First-principles data

Ru(0001), with a quarter layer of O in hcp hollows (2×2), C atom (bonded to 2 H, N and C; C-N 1.41 Å, C-C 1.51 Å) of intact adsorbed NEt3, coverage 0.99 per nm² by RPBE ΔSCF on r2SCAN+rVV10 geometries (remark: its lab check passed, but had no case like this) → Fermi-referenced C 1s XPS binding energy calibrated to a single measured peak 285.14 eV
α-cristobalite SiO2(101) with 4.9 single silanols per nm², C atom (in C3H7AlO; bonded to H, O and 2 C) of the adsorbed product of the step O-AlMe(OiPr)* + H → O-Al(OiPr)* + CH4 (earlier: AlMe2(OiPr) monomer binds at O-H and loses Me as CH4), coverage 0.61 per nm² by HSE06 ΔSCF on r2SCAN+rVV10 geometries (remark: its lab check passed, but had no case like this; the product may have lower forms) → C 1s binding energy (referenced to the vacuum level of the adsorbate-free surface, calibrated to one measured line) 291.81 eV
hydroxylated (-111) surface of monoclinic HfO<sub>2</sub> with 2.3 terminal and 2.3 bridging OH groups per nm², C atom (in C9H21O3Ti; bonded to 3 H and C; one of 6 alike) of the adsorbed product of the step O-H* + Ti(OiPr)4 → O-Ti(OiPr)3* + iPrOH, adsorption density 0.76 nm⁻² by HSE06 ΔSCF on r2SCAN+rVV10 geometries (remark: its lab check passed, but had no case like this; the product may have lower forms) → C 1s binding energy (referenced to the vacuum level of the adsorbate-free surface, calibrated to one measured line) 289.83 eV
uncovered (111) face of iridium, C atom (bonded to 3 H and Si; one of 3 alike) of intact adsorbed SiMe3(NMe2), adsorption density 0.98 nm⁻² by r2SCAN ΔSCF on r2SCAN+rVV10 geometries (remark: its lab check passed, but had no case like this) → Fermi-referenced C 1s XPS binding energy calibrated to a single measured peak 283.75 eV
Mo(110)-(2×1) with 0.5 ML of O in threefold hollow sites, C atom (in C6H8Ru; bonded to H, 2 C and Ru; one of 4 alike) of reacted (benzene)(1,3-cyclohexadiene)ruthenium (split into C6H8Ru (on Mo and O) and C6H6 (with no bond to the surface)), adsorption density 0.89 nm⁻² by PBEsol ΔSCF on r2SCAN+rVV10 geometries (remark: its lab check passed, but had no case like this; other products may be lower) → Fermi-referenced C 1s XPS binding energy calibrated to a single measured peak 284.37 eV
pristine α-Al<sub>2</sub>O<sub>3</sub>(0001), C atom (bonded to 3 H and C; one of 4 alike) of intact adsorbed Hf(NEtMe)4, adsorption density 0.73 nm⁻² by PBEsol ΔSCF on r2SCAN+rVV10 geometries (remark: its lab check passed, but had no case like this) → C 1s binding energy (referenced to the vacuum level of the adsorbate-free surface, calibrated to one measured line) 289.59 eV
amorphous Si<sub>3</sub>N<sub>4</sub> surface with 4.3 NH<sub>2</sub> and 4.3 NH groups per nm², C atom (in C9H10O2Ru; bonded to O and Ru) of reacted RuCpEt(CO)2 (inserted into a surface Si-N bond), adsorption density 0.86 nm⁻² by PBEsol ΔSCF on r2SCAN+rVV10 geometries (remark: its lab check passed, but had no case like this; one small patch, and a learned potential made the glass; the surface is metastable, as it has a lower form; other products may be lower) → C 1s binding energy (referenced to the vacuum level of the adsorbate-free surface, calibrated to one measured line) 290.05 eV
bare, unpassivated amorphous InGaZnO<sub>4</sub>, C atom (bonded to 3 H and C; C-C 1.53 Å; one of 3 alike) of intact adsorbed SiH3(NiPr2), adsorption density 0.86 nm⁻² by r2SCAN ΔSCF on r2SCAN+rVV10 geometries (remark: its lab check passed, but had no case like this; one small patch, and a learned potential made the glass; partly dissociated, with a bond stretched by over 18%; at best metastable, as a reacted form is lower; a bond of the surface opens) → C 1s binding energy (referenced to the vacuum level of the adsorbate-free surface, calibrated to one measured line) 291.05 eV
gaseous triisobutylaluminium (Al(iBu)3), C atom (bonded to 2 H, C and Al; one of 3 alike), gas phase, single molecule by HSE06 ΔSCF on r2SCAN+rVV10 geometries (remark: its lab check passed, but lacked some of these elements) → C 1s BE (vs. E<sub>vac</sub>, one-point calibration to experiment) 288.98 eV, carbon 1s core-electron binding energy shift (ΔCEBE) from C bonded to 4 H in gaseous CH<sub>4</sub> -1.86 eV
clean Si(100)-p(2×2) with buckled dimers, C atom (bonded to 2 O and C, and to Si of the surface) of intact adsorbed CF3COOH, adsorption density 0.85 nm⁻² by PBEsol ΔSCF on r2SCAN+rVV10 geometries (remark: at best metastable, as a reacted form is lower) → C 1s binding energy (referenced to the vacuum level of the adsorbate-free surface, calibrated to one measured line) 292.25 eV